First-principles data

body-centered cubic Ag | AM05 | mean density of states in a window of roughly ±0.2 eV centred on EF 0.291 states/eV per atom | avg. Fermi velocity vF 13.56 10⁵ m/s
ZnPdMg4 (C2/m), under uniaxial strain of -0.5% in the [010] direction | PBE | mean density of states in a window of roughly ±0.2 eV centred on EF 0.283 states/eV per atom
hcp Nb (P63/mmc) | r²SCAN | mean density of states in a window of roughly ±0.2 eV centred on EF 1.334 states/eV per atom | avg. Fermi velocity vF 4.767 10⁵ m/s
NbZrSi2 (Pmmm), at a pressure of 2.5 GPa | PBEsol | mean density of states in a window of roughly ±0.2 eV centred on EF 0.563 states/eV per atom
B1 ZrN | AM05 | mean density of states in a window of roughly ±0.2 eV centred on EF 0.320 states/eV per atom | avg. Fermi velocity vF 10.58 10⁵ m/s | Voigt–Reuss–Hill shear modulus 163.4 GPa | E_VRH 408.1 GPa | elastic constant C11 590.7 GPa | elastic constant C12 110.2 GPa; vs expt.: shear modulus = 160 GPa, Young's modulus = 510 GPa (fcc), C11 = 471 GPa (rock salt), C12 = 88 GPa (rock salt)
rock-salt TiN (Fm-3m), -0.75% biaxial strain in the (110) plane | r²SCAN | mean density of states in a window of roughly ±0.2 eV centred on EF 0.399 states/eV per atom | avg. Fermi velocity vF 7.475 10⁵ m/s
SbB3N4 (Imm2) | PBE+D3(BJ) | mean density of states in a window of roughly ±0.2 eV centred on EF 0.218 states/eV per atom
RuSi (Fm-3m) | PBE (remark: doubtful) | mean density of states in a window of roughly ±0.2 eV centred on EF 0.250 states/eV per atom | avg. Fermi velocity vF 2.981 10⁵ m/s
hexagonal WN (P-6m2), (0001)-plane biaxial strain: -1.2% | PBE | mean density of states in a window of roughly ±0.2 eV centred on EF 0.519 states/eV per atom | avg. Fermi velocity vF 7.075 10⁵ m/s | E(ε) − E(0) 5.473 meV per atom | average in-plane stress (tensile positive) -7.349 GPa
In4N3As (Pmm2) | r2SCAN+D3(BJ) | mean density of states in a window of roughly ±0.2 eV centred on EF 0.083 states/eV per atom
WC-type MoC | PBE | mean density of states in a window of roughly ±0.2 eV centred on EF 0.217 states/eV per atom | avg. Fermi velocity vF 5.512 10⁵ m/s
AlRu2W (Fm-3m) | PBE | mean density of states in a window of roughly ±0.2 eV centred on EF 1.020 states/eV per atom | avg. Fermi velocity vF 2.470 10⁵ m/s